{"compound": "Rh4InS8", "space_group": "F-43m, #216", "method": "r2SCAN meta-GGA", "real part of the dielectric constant at a wavelength of 633 nm": 13, "imaginary relative permittivity (2nk) at 633 nm": 7.4}
{"compound": "Al2Ta", "space_group": "Cmcm, #63", "method": "r2SCAN meta-GGA", "real part of the dielectric constant at a wavelength of 633 nm": 5.5, "imaginary relative permittivity (2nk) at 633 nm": 20}
{"compound": "Y3IrPtAgIn3", "space_group": "P-6", "method": "r2SCAN meta-GGA", "real part of the dielectric constant at a wavelength of 633 nm": 0.77, "imaginary relative permittivity (2nk) at 633 nm": 20}
{"compound": "P2H4I3", "space_group": "C2/c", "method": "r2SCAN+rVV10", "real part of the dielectric constant at a wavelength of 633 nm": -1.2, "imaginary relative permittivity (2nk) at 633 nm": 0.59}
{"compound": "AuAg6Sb", "space_group": "P4/mmm, #123", "method": "r2SCAN meta-GGA", "real part of the dielectric constant at a wavelength of 633 nm": -17, "imaginary relative permittivity (2nk) at 633 nm": 13}
{"compound": "Zn2Au10La", "space_group": "Fmmm, #69", "method": "r2SCAN meta-GGA", "real part of the dielectric constant at a wavelength of 633 nm": -16, "imaginary relative permittivity (2nk) at 633 nm": 16}
{"compound": "Rh9WV2", "space_group": "R-3m, #166", "method": "r2SCAN meta-GGA", "real part of the dielectric constant at a wavelength of 633 nm": 3.1, "imaginary relative permittivity (2nk) at 633 nm": 64}
{"compound": "AlMn6Si", "space_group": "P4/mmm, #123", "method": "r2SCAN meta-GGA", "real part of the dielectric constant at a wavelength of 633 nm": 1.2, "imaginary relative permittivity (2nk) at 633 nm": 22}
{"compound": "RhPtO2", "space_group": "R-3m, #166", "method": "r2SCAN meta-GGA", "real part of the dielectric constant at a wavelength of 633 nm": 6.9, "imaginary relative permittivity (2nk) at 633 nm": 17}
{"compound": "GaY4SiN", "space_group": "Cmcm, #63", "method": "r2SCAN meta-GGA", "real part of the dielectric constant at a wavelength of 633 nm": -0.09, "imaginary relative permittivity (2nk) at 633 nm": 15}
{"compound": "RhNiFeTa", "space_group": "Pmmm, #47", "method": "r2SCAN meta-GGA", "real part of the dielectric constant at a wavelength of 633 nm": 18, "imaginary relative permittivity (2nk) at 633 nm": 39}
{"compound": "LaMg7Zn5", "space_group": "Imm2", "method": "r2SCAN meta-GGA", "real part of the dielectric constant at a wavelength of 633 nm": -24, "imaginary relative permittivity (2nk) at 633 nm": 27}
{"compound": "Sc2Pt3Cu4", "space_group": "C2/m", "method": "r2SCAN meta-GGA", "real part of the dielectric constant at a wavelength of 633 nm": 5.1, "imaginary relative permittivity (2nk) at 633 nm": 17}
{"compound": "CaAg4Zn2Al", "space_group": "R-3m", "method": "r2SCAN meta-GGA", "real part of the dielectric constant at a wavelength of 633 nm": -13, "imaginary relative permittivity (2nk) at 633 nm": 14}
{"compound": "AlCuLa4", "space_group": "P2_1/m, #11", "method": "r2SCAN meta-GGA", "real part of the dielectric constant at a wavelength of 633 nm": -11, "imaginary relative permittivity (2nk) at 633 nm": 24}
{"compound": "Rh2Pt", "space_group": "Immm", "method": "r2SCAN meta-GGA", "real part of the dielectric constant at a wavelength of 633 nm": -35, "imaginary relative permittivity (2nk) at 633 nm": 30}
{"compound": "YNiPd2Ga4", "space_group": "R-3m", "method": "r2SCAN meta-GGA", "real part of the dielectric constant at a wavelength of 633 nm": -2.4, "imaginary relative permittivity (2nk) at 633 nm": 14}
{"compound": "Ga2Au5Ba", "space_group": "Immm, #71", "method": "r2SCAN meta-GGA", "real part of the dielectric constant at a wavelength of 633 nm": -10, "imaginary relative permittivity (2nk) at 633 nm": 21}
{"compound": "AlPt2LaSi", "space_group": "P4/nmm, #129", "method": "r2SCAN meta-GGA", "real part of the dielectric constant at a wavelength of 633 nm": -3.6, "imaginary relative permittivity (2nk) at 633 nm": 9.9}
{"compound": "InIr2Ti2", "space_group": "P4/mbm, #127", "method": "r2SCAN meta-GGA", "real part of the dielectric constant at a wavelength of 633 nm": 9.5, "imaginary relative permittivity (2nk) at 633 nm": 32}
{"compound": "Rh4Ag3CaO12", "space_group": "Im-3, #204", "method": "r2SCAN meta-GGA", "real part of the dielectric constant at a wavelength of 633 nm": 5.8, "imaginary relative permittivity (2nk) at 633 nm": 11}
{"compound": "Ni6Zn5Ge", "space_group": "Cmmm", "method": "r2SCAN meta-GGA", "real part of the dielectric constant at a wavelength of 633 nm": -5.2, "imaginary relative permittivity (2nk) at 633 nm": 12}
{"compound": "Sc5AgAl4", "space_group": "P4/mmm", "method": "r2SCAN meta-GGA", "real part of the dielectric constant at a wavelength of 633 nm": -1.6, "imaginary relative permittivity (2nk) at 633 nm": 26}
{"compound": "Au5PdY6", "space_group": "Cmmm, #65", "method": "r2SCAN meta-GGA", "real part of the dielectric constant at a wavelength of 633 nm": -3.5, "imaginary relative permittivity (2nk) at 633 nm": 4.8}
{"compound": "ZrNb2Sb", "space_group": "Cmcm", "method": "r2SCAN meta-GGA", "real part of the dielectric constant at a wavelength of 633 nm": 2.4, "imaginary relative permittivity (2nk) at 633 nm": 22}
{"compound": "Sn3Se3S", "space_group": "Cmcm, #63", "method": "r2SCAN+rVV10", "real part of the dielectric constant at a wavelength of 633 nm": 12, "imaginary relative permittivity (2nk) at 633 nm": 12}
{"compound": "LaAg2Zn5", "space_group": "Immm", "method": "r2SCAN meta-GGA", "real part of the dielectric constant at a wavelength of 633 nm": -16, "imaginary relative permittivity (2nk) at 633 nm": 17}
{"compound": "Hf4SrS8", "space_group": "R-3m, #166", "method": "r2SCAN meta-GGA", "real part of the dielectric constant at a wavelength of 633 nm": 4.5, "imaginary relative permittivity (2nk) at 633 nm": 0.17}
{"compound": "ScGa3", "space_group": "R-3m", "method": "r2SCAN meta-GGA", "real part of the dielectric constant at a wavelength of 633 nm": -10, "imaginary relative permittivity (2nk) at 633 nm": 41}
{"compound": "Bi3Sc4Ca2O2", "space_group": "I4/mmm, #139", "method": "r2SCAN meta-GGA", "real part of the dielectric constant at a wavelength of 633 nm": 7.6, "imaginary relative permittivity (2nk) at 633 nm": 4.6}
{"compound": "Pt9Ca2Ba", "space_group": "R-3m, #166", "method": "r2SCAN meta-GGA", "real part of the dielectric constant at a wavelength of 633 nm": -7.0, "imaginary relative permittivity (2nk) at 633 nm": 27}
{"compound": "Au6AgZr", "space_group": "C2/m, #12", "method": "r2SCAN meta-GGA", "real part of the dielectric constant at a wavelength of 633 nm": 1.9, "imaginary relative permittivity (2nk) at 633 nm": 18}